A Si–C defect pair (Si_{Ga}–C_{N}) in hexagonal GaN was studied in HSE06, where its transition level above valence band (+1/0) equals 0.21 eV and its transition level below conduction band (+1/0) equals 2.98 eV.